Calculated properties

Q: What does r²SCAN give for Ar bound to the N vacancy in hafnium(III) nitride (Fm$\bar{3}$m) (Ar next to 6 Hf and 12 N)?
A: The minimum Ar-Hf distance is 2.54 angstrom, the minimum Ar-N distance is 3.18 angstrom and the Ar offset from the closest perfect-lattice N position (a vacancy) is 0.00 angstrom.

Task: estimate the LDA on r2SCAN+rVV10 geometries result for La in place of Hf at the 180° domain wall on (010) in polar orthorhombic (Pca21) HfO2 (with the tetragonal pattern kept and the polar layers in register, at -2% biaxial strain across the polar axis, charge -1, defect at (0, 0, 0) of the non-polar parent's cell, one defect per 52 Å² of wall, wall moving with oxygen staying in its cation tetrahedron) (remark: not checked against measurements; the wall slides freely from some places; uncorrected for its images' field, which can attract the wall).
Answer: largest overall uphill energy for the domain wall to get past the defect, easier of the two directions 0.505 eV and overall energy barrier for the domain wall to pass the defect, harder direction 0.923 eV

Task: estimate the r²SCAN result for the $\mathrm{C_{i}}$–$\mathrm{C_{i}}$ pair in 4H-carborundum (P6$_3$mc) (in its lowest form at each charge) (remark: one charge would lose its carrier to a band; not checked against measurements).
Answer: (+/2+) double donor level above the valence band 0.00 eV, rate of change with pressure of E$_T$ − E$_V$ for the (+2/+1) level 5 meV/GPa and shift per unit pressure of the (+2/+1) trap depth measured from the conduction band edge, E$_C$ − E$_T$ -3 meV/GPa

Task: estimate the optB88-vdW//rev-vdW-DF2 result for the reaction SiHI3* → SiHI2* + I* on Ni-terminated δ-Ni2Si(100) (axes b < a < c) precovered with 2.9 PF3 per nm² (1.05 nm² cell) (remark: the same calculation in rev-vdW-DF2 missed its lab check on clean surfaces' barriers; the layer rearranges into a higher form than its reference, and a lower one may exist).
Answer: E$_a$ of the reverse step, with the products adsorbed apart as the reference 1.20 eV and TS energy vs. gas-phase reactant -2.12 eV

Task: estimate the rev-vdW-DF2 result for the elementary step cyclo[CH(SiH$_3$)CHCHCHCH]* → cyclo[CH(SiH$_2$)CHCHCHCH]* + H* on the Si/Ti-terminated Ti$_5$Si$_3$(0001) surface (remark: this method missed its lab check; the program warned about an electronic state; it probably has a faster way to split).
Answer: E$_{TS}$ − E$_{IS}$, with the adsorbed reactant as initial state 0.36 eV and TS energy vs. gas-phase reactant -2.31 eV

Q: What does rev-vdW-DF2 give for CHOH on CO-precovered Ir(111) (3.9 CO/nm²) (1.03 nm² cell)?
A: The net Bader charge of the adsorbate is 0.13 e, the adsorption-induced work function change is -0.24 eV and the highest harmonic vibrational frequency of the adsorbate is 3256 1/cm.

Task: estimate the rev-vdW-DF2 result for SiH$_3$SiH$_2$ on Ru(0001) with 11.8 preadsorbed F atoms per nm² (1.02 nm² cell) (remark: this method missed its lab check on clean surfaces; an adsorbed state may be short-lived; an adsorbate has partly split).
Answer: ΔE$_{ads}$ relative to the clean surface (positive = weaker adsorption) 3.16 eV

Q: What does r2SCAN+rVV10 give for polar orthorhombic (Pca21) Hf$_{0.75}$Zr$_{0.25}$O$_2$ with Sc on 6.25% of the cation sites and compensating vacancies on 1.56% of the O sites (stress-free, one quasi-random Hf23Zr7Sc2O63 cell, uniform polarization reversal with the polar and spacer layers swapping roles)?
A: The mean displacement of the anion sublattice relative to the cation sublattice is 0.548 angstrom and the path-averaged effective charge of an anion is -1.95 e.

Task: estimate the rev-vdW-DF2 result for the reaction MoI4(g) + NH3(g) → MoN(s) + 3/2 H2(g) + 2 I2(g) (remark: this method missed its lab check, putting depositions too far uphill).
Answer: electronic energy of reaction 0.68 eV, ΔG at 200 °C with each gas at 1 bar -0.24 eV, ΔG at 300 °C with each gas at 1 bar -0.36 eV and ΔG at 400 °C with each gas at 1 bar -0.48 eV

Task: estimate the r2SCAN+rVV10 result for the band of the N-H stretch of NH bonded to Hf and N (one mode per cell) at the reacting site after the step N-HfCl3* + N2H4 → N-HfCl2(NHNH2)* + HCl (earlier: HfCl4 binds at N-H and loses Cl as HCl) on β-Si$_3$N$_4$(0001) functionalized with NH$_2$ at 6.0/nm² and NH at 6.0/nm² (1.5 nm² cell) (remark: such values missed their lab check in r2SCAN+rVV10; the product may have lower forms).
Answer: harmonic vibrational wavenumber ν̃ 3465 1/cm, 0→1 transition wavenumber (Morse oscillator estimate) 3297 1/cm and ω$_{harm}$ (D in place of H) 2538 1/cm

Task: estimate the ωB97M-V/SMD//B3LYP-D4 result for the third transition state in the aqueous cleavage of the Si-Si bond of SiH(OH)-SiH2 in the ring SiH(OH)(SiH2)4 (a cluster model of amorphous silicon) by OH⁻ (3 further explicit waters, etchant at 1 mol/L, associative path; at this point: H transfer).
Answer: IAO partial charge of the central Si 1.23 e and charge of the departing Si atom in the intrinsic atomic orbital basis -0.09 e

Task: estimate the r2SCAN+rVV10 result for a V_O–2H complex near the a-HfO$_2$/monolayer WS$_2$ interface (1.1 Å into the amorphous HfO2 from interface 1) (remark: one site in one model; a metastable level in HSE06; the same calculation in HSE06 missed its lab check).
Answer: E$_t$ − E$_V$ (+1/0, ML WS$_2$) 0.98 eV

Task: estimate the LAK on r2SCAN geometries result for an O atom (neighbours Zn at 1.98 Å (which has 5 O), Zn at 2.02 Å (4 O), Zn at 2.06 Å (4 O), In at 2.08 Å (3 O); 4.28 Å from the defect) at an O vacancy holding one H (charge 0; as H on metal; the missing O was bonded to 1 In and 2 Zn; nearest metals Zn at 1.6 Å, In at 2.1 Å, In at 2.5 Å, Ga at 3.0 Å and Zn at 3.0 Å) in a-InGaZnO (In:Ga:Zn = 1:1:4) (remark: not checked against measurements; a learned potential made the glass; this form is never the stable one in HSE06).
Answer: oxygen-17 isotropic hyperfine coupling (HFC) -43.9 MHz, ¹⁷O hyperfine principal value (smallest in magnitude) -31.5 MHz, intermediate-magnitude principal value of the ¹⁷O hyperfine tensor -31.6 MHz and ¹⁷O hyperfine coupling A$_{zz}$ (largest-magnitude principal value) -68.5 MHz

Task: estimate the r2SCAN ΔSCF result for an O atom (neighbours Ga at 1.86 Å (which has 4 O), Ga at 1.92 Å (5 O), Zn at 1.97 Å (5 O), Zn at 2.16 Å (3 O); 3.04 Å from the defect) at an O vacancy with one H 2.0 Å away (charge -1; as H on metal; the missing O was bonded to 2 Ga and 2 Zn; the metals nearest to the vacant site are Ga at 1.5 Å, Zn at 1.6 Å, Ga at 2.0 Å, Zn at 2.7 Å and Zn at 2.8 Å) in amorphous Ga-Zn oxide (Ga:Zn = 2:1) (remark: not checked against measurements; a learned potential made the glass; metals trap two of the electrons; without the cell's charged background, about 0.2 eV higher per unit of positive charge).
Answer: O 1s core-level shift (CLS) from the mean O binding energy in the pristine film -0.19 eV

Q: What does rev-vdW-DF2 on r2SCAN+rVV10 geometries give for the reaction Si-O + H2O → Si-OH + H-O of one molecule with one Si-O bond in TiSi$_2$O$_6$ with an amorphous structure (mean over 3 typical bonds) (remark: barely checked against measurements; a learned potential made the glass; probably about 0.2 eV too low, to judge by coupled cluster on molecules; the search is unsure in glasses with a metal; at some sites the attacked bond doesn't fully break; at some sites a higher saddle may lie on the way)?
A: The ΔE‡ (relative to the separated gas molecule and glass) is 1.08 eV.

Q: What does HSE give for the $\mathrm{S_{O}}$–$\mathrm{Ba_{Hf}}$ pair in monoclinic hafnium(IV) oxide (in its lowest form at each charge) (remark: not checked against measurements)?
A: The shift of the defect formation energy on -1.5% hydrostatic volume change, q = -2, Fermi level pinned at the valence band maximum is 439 meV, the shift of the defect formation energy on +1.5% hydrostatic volume change, q = -2, Fermi level pinned at the valence band maximum is -452 meV, the E$_{form}$(ε$_{biax}$ = -2%) − E$_{form}$(ε$_{biax}$ = 0), (001) plane, q = -2, E$_F$ = E$_V$ is 1461 meV, the E$_{form}$(ε$_{biax}$ = +2%) − E$_{form}$(ε$_{biax}$ = 0), (001) plane, q = -2, E$_F$ = E$_V$ is -1301 meV, the change in defect formation energy at -1% strain under uniaxial stress along [100], charge state -2, Fermi level at the VBM is 182 meV and the change in defect formation energy at +1% strain under uniaxial stress along [100], charge state -2, Fermi level at the VBM is -201 meV.

Task: estimate the HSE06 on r2SCAN geometries result for an O atom (bonded to 3 In and 1 Zn; 3.40 Å from the defect) at an O vacancy with one H 3.8 Å away (charge -1; as H on metal; the missing O was bonded to 1 Ga and 2 Zn; the metals nearest to the vacant site are In at 1.6 Å, In at 1.8 Å, Zn at 1.9 Å, Zn at 3.5 Å and In at 3.6 Å) in a-InGaZnO (In:Ga:Zn = 5:1:3) (remark: such values missed their lab check; a learned potential made the glass; it may ionize in a larger cell; metals trap two of the electrons, and in HSE06 such forms are almost never as stable as charge +1).
Answer: nuclear quadrupole coupling constant C_Q of ¹⁷O 1.80 MHz

Q: What does r2SCAN on HSE06 geometries give for C on Si's site next to Te on Si's site in diamond cubic Si (Fd-3m) (charge +1, spin 1/2, about C3v symmetry, nucleus: Si with 1 C at 1.92 Å and 3 Si at 2.36 to 2.41 Å, 1.92 Å from the atom with the most spin, mean of 3 alike) (remark: sensitive to the k-mesh)?
A: The N↑ − N↓ in the atom's Voronoi cell is -0.002 electrons.

Task: estimate the LAK on r2SCAN geometries result for an O atom (bonded to 4 In; 2.61 Å from the defect) at an O vacancy holding one H (charge -1; as H on metal; the missing O was bonded to 4 In; nearest metals In at 1.5 Å, In at 2.1 Å, In at 2.2 Å, In at 2.5 Å and Zn at 3.7 Å) in amorphous In-Ga-Zn oxide (In:Ga:Zn = 5:1:6) (remark: such values missed their lab check; a learned potential made the glass; it may ionize in a larger cell; metals trap two of the electrons, and in HSE06 such forms are almost never as stable as charge +1).
Answer: nuclear quadrupole coupling constant C_Q of ¹⁷O 2.29 MHz

Q: What does r2SCAN molecular dynamics give for the recoil ejection of Ge from the surface of fluorinated rutile GeO2(110), with 5.6 terminal F and 5.6 bridging F per nm² (kick along the outward normal to the Ge atom, which has 4 Ge-O and 2 Ge-F bonds to the surface and lies 1.96 Å below the highest atom, 1.07 nm² cell at 0 K, one trajectory after a recoil of 17.16 eV, the departing fragment being the kicked atoms with any ligands that hung on them, less any that have broken away)?
A: The sum of the atomic-sphere magnetic moments of the departing fragment at 8.17 fs is 0.00 μ_B, the sum of the atomic-sphere magnetic moments of the departing fragment at 18.05 fs is 0.00 μ_B, the sum of the atomic-sphere magnetic moments of the departing fragment at 30.18 fs is 0.20 μ_B, the sum of the atomic-sphere magnetic moments of the departing fragment at 42.24 fs is 0.23 μ_B, the sum of the atomic-sphere magnetic moments of the departing fragment at 58.76 fs is 0.04 μ_B and the sum of the atomic-sphere magnetic moments of the departing fragment at 76.75 fs is 0.27 μ_B.

Task: estimate the LC-ωPBE-D3(BJ)/SMD//B3LYP-D4 result for the NH$_3$-aided B-O hydrolysis step in the aqueous etching of borosilicate glass (cluster model BF$_2$-OSi(OH)$_3$) (3 further explicit waters, etchant at 1 mol/L, associative path) (remark: this method missed its lab check; rough, as its top isn't a saddle).
Answer: Gibbs free energy barrier at 25 °C (largest rise from the reactants or any preceding minimum) 87.1 kJ/mol and log10 of the per-bond transition state theory rate in s⁻¹ at 25 °C in 1 M etchant -2.5

Q: What does r²SCAN give for the $\mathrm{H_{i}}$–$\mathrm{v_{Te}}$ pair in zinc-blende cadmium(II) telluride (F$\bar{4}$3m) (charge +1, C2v symmetry, local vibrational mode: the highest of 3, an asymmetric Cd-H-Cd stretch) (remark: rough, as the stretch pulls hard on its neighbours)?
A: The Δω$_{harm}$ (H→D at the defect) is -321.9 1/cm and the ratio of harmonic wavenumbers before and after replacing the H atom in the defect with deuterium is 1.412.

Task: estimate the harmonic transition-state theory on r2SCAN+rVV10//rev-vdW-DF2 result for Cl loss from Ta(CH$_3$)$_3$Cl$_2$* to give Ta(CH$_3$)$_3$Cl* and Cl* on the Al-terminated (110) facet of Al$_3$Ta already carrying 17.2 H adatoms per nm² (1.4 nm² cell) (remark: the same calculation in rev-vdW-DF2 missed its lab check on clean surfaces' barriers; the barrier may be too high, as the path starts above the reactants' lowest state; the surface itself rearranges; the layer rearranges into a higher form than its reference, and a lower one may exist; the search may have missed a lower arrangement of the layer; may include a further rebuilding of the surface; any barrier to entering the layer is left out; may be too fast, as any rise to the separated fragments isn't counted).
Answer: log10 γ (reaction probability per gas-phase collision with the surface, no blocking by the layer, 300 °C) -6.8

Task: estimate the HSE06 on r2SCAN+rVV10 geometries result for wurtzite AlN with Sr on 8.33% of the cation sites and Ti on 8.33% of the cation sites (stress-free, one quasi-random Al40Sr4Ti4N48 cell, lowest unconstrained path found for polarization reversal in 48 formula units).
Answer: calculated electronic band gap (at the transition state) 2.63 eV

Task: estimate the optB88-vdW//rev-vdW-DF2 result for CH2OH adsorbed on Mo(110) precovered with 1.1 PhMe per nm² (1.75 nm² cell) (remark: the same calculation in rev-vdW-DF2 missed its lab check on clean surfaces; the clean surface's cell may differ in width).
Answer: ΔE$_{ads}$ relative to the clean surface (positive = weaker adsorption) 0.28 eV

Task: estimate the r2SCAN on HSE06 geometries result for the $\mathrm{O_{C}}$–$\mathrm{N_{C}}$ pair in diamond (carbon) (charge 0, spin 1/2, about Cs symmetry, nucleus: C with 4 C at 1.47 to 1.55 Å, 1.47 Å from the atom with the most spin, mean of 2 alike) (remark: in a test radical the isotropic part was over 25% off the all-electron value).
Answer: A$_{iso}$(¹³C) -30.4 MHz and ¹³C anisotropic hyperfine parameter b (A∥ = a + 2b) 1.06 MHz

Q: What does harmonic transition-state theory on RPBE//rev-vdW-DF2 give for Al(C$_2$H$_5$)$_3$(ads) → Al(C$_2$H$_5$)$_2$(ads) + C$_2$H$_5$(ads) on the Al-terminated (110) surface of Al$_3$Ti at a CH$_3$CH(CH$_3$)O precoverage of 2.9 nm⁻² (1.4 nm² cell) (remark: an adsorbed state may be short-lived; the layer rearranges into a lower form than its reference; may be too fast, as any rise to the separated fragments isn't counted; the reactant is unbound in this method, so this means little)?
A: The log₁₀ of the forward rate constant k$_f$ (s⁻¹) at 200 °C is 4.0, the log₁₀ of the forward rate constant k$_f$ (s⁻¹) at 300 °C is 5.1 and the log₁₀ of the forward rate constant k$_f$ (s⁻¹) at 400 °C is 5.9.

Task: estimate the harmonic transition-state theory on r2SCAN+rVV10//rev-vdW-DF2 result for the reaction Co(tmeda)Cl2* → Co(CH3N(CH3)CH2CHN(CH3)CH3)Cl2* + H* on Si-terminated CoSi2(111) precovered with 6.1 I per nm² (1.49 nm² cell, tmeda: tetramethylethylenediamine) (remark: the same calculation in rev-vdW-DF2 missed its lab check on clean surfaces' barriers; the barrier may be too high, as the path starts above the reactants' lowest state; the layer rearranges into a higher form than its reference, and a lower one may exist; the search may have missed a lower arrangement of the layer; may be too fast, as any rise to the separated fragments isn't counted).
Answer: log10 γ (reaction probability per gas-phase collision with the surface, no blocking by the layer, 300 °C) -24.2

Task: estimate the B3LYP-D4/C-PCM with no outer waters result for [Cu(CN)$_2$(H$_2$O)]⁻(aq) (T-shaped, singlet, ligand bound by 2 C; ligand, in any protonation state: cyanide).
Answer: highest harmonic frequency 3844 1/cm

Task: estimate the r²SCAN result for Au at the Σ17 (410)[001] symmetric tilt grain boundary in fcc Cu (most stable site, one solute atom per 0.79 nm²).
Answer: closest Au-Cu separation at the solute atom 2.64 angstrom, net atomic charge of the Au solute (Bader) -0.44 e and site volume of the Au solute from Voronoi tessellation 15.1 Å3

Q: What does r2SCAN+rVV10 give for the band of the skeletal bend at Si bonded to four O (mixed with the skeletal bend at O bonded to C and Si; rock of CH3 bonded to C; the higher in wavenumber of 2 such; one mode per cell) at the reacting site after the step O-H* + Si(OEt)4 → O-Si(OEt)3* + EtOH on amorphous InGaZnO4 with 6.9 OH per nm² (1.2 nm² cell) (remark: one small patch, and a learned potential made the glass; the product may have lower forms)?
A: The participation of the named motion in the band is 49 %.

Q: What does r2SCAN+rVV10 give for a neutral B atom on Ga's site in clean GaSb(110) surface (1.58 nm² cell)?
A: The average B–host bond length in the topmost atomic layer is 2.26 angstrom, the average bond length between B in the second atomic layer and its host neighbors is 2.34 angstrom, the bond length averaged over all bonds from a third-atomic-layer B atom to the host lattice is 2.35 angstrom, the mean host–B bond length, layer 4 is 2.36 angstrom and the average bond length between a B atom in the sixth atomic layer and its host neighbors is 2.37 angstrom.